r²SCAN run on Ni2RuSi6 (Immm, No. 71) finished: density of states within about 0.2 eV of the Fermi level = 0.208 states/eV per atom
MACE-MPA-0+D3(BJ) (machine-learned potential) run on Sb2AsClBr2 (Pmn21), sheet, 1 layer (remark: doubtful: the cell's symmetry or starting geometry may have kept it from a lower structure) finished: cleavage energy = 0.32 J/m2
PBE+D3(BJ) run on ordered Sn0.5Ge0.5O2 (001) (P21/c, No. 14), film thickness 4.9 Å (remark: doubtful: it includes the strain energy of another functional's geometry) finished: surface energy = 1.45 J/m2
GGA-PBE run on Ti8C2SeS (C222, No. 21) finished: density of states within about 0.4 eV of the Fermi level = 0.805 states/eV per atom, energy of mixing from Ti4CS and Ti4CSe in the I-4m2 structure = -1.656 meV/atom
SevenNet-0 (machine-learned potential) run on Zn3MgSi4O12 (C2, No. 5) finished: shear modulus (Hill average) = 30.05 GPa, Young's modulus (Hill average) = 82.25 GPa, highest zone-centre vibration of the computed cell = 1071 cm⁻¹, energy of mixing from ZnSiO3 and MgSiO3 in the Ibam structure = -1.134 meV/atom, Poisson's ratio (Hill average) = 0.369, longitudinal speed of sound in a polycrystal = 6.916 km/s
GGA-PBEsol run on Cu2O (Pn-3m), (111) surface, 4.9 Å film finished: electron affinity = 4.44 eV; vs measured: Cu2O (cuprite, Pn-3m): electron affinity 3.1 eV (300 K, approximate)
r2SCAN+D3(BJ) run on GaLi2PTe (110) (P4/mmm, No. 123), film thickness 10.1 Å (remark: doubtful: it includes the strain energy of another functional's geometry) finished: surface energy = 0.43 J/m2
r²SCAN run on tetragonal rutile tin dioxide (001), film thickness 8.0 Å (remark: doubtful: it includes the strain energy of another functional's geometry) finished: surface energy = 2.31 J/m2
r2SCAN+rVV10 run on ZnSnAs2 (P3m1), (11-20) surface, 8.4 Å film finished: ionization energy = 5.19 eV
GGA-PBEsol run on TiNbC2 (R-3m), (10-10) surface, 5.4 Å film finished: mean distance to the nearest neighbour = 2.010 Å, distance between the film's outermost nuclei = 4.174 Å, shortest distance between two atoms = 1.994 Å
WC run on iron diarsenide (010) (Pnnm, No. 58), film thickness 12.0 Å (remark: doubtful: it includes the strain energy of another functional's geometry) finished: surface energy = 1.56 J/m2
rVV10 run on ThS3 (P21/m, No. 11) finished: energy of formation = -1.69 eV/atom
Vashishta (force field) run on alpha-quartz SiO2 (P3121), (0001) surface, 5.5 Å film finished: surface energy = 0.36 J/m2; vs measured: SiO2 (quartz, P3121): mean surface energy 0.78 J/m² (powder)
r²SCAN run on Re2C (P63/mmc, No. 194), neutral missing C atom (v_C), 24-atom supercell finished: density of states within about 0.4 eV of the Fermi level = 0.351 states/eV per atom
LAK run on GaCaGeH (11-20) (P3m1, No. 156), film thickness 10.4 Å (remark: doubtful: it includes the strain energy of another functional's geometry) finished: surface energy = 0.76 J/m2
GGA-PBEsol run on Zn2MgCdO4 (Pm, No. 6) finished: mean distance from Zn to its 4 nearest neighbours = 1.988 Å, mean distance from Mg to its 4 nearest neighbours = 1.989 Å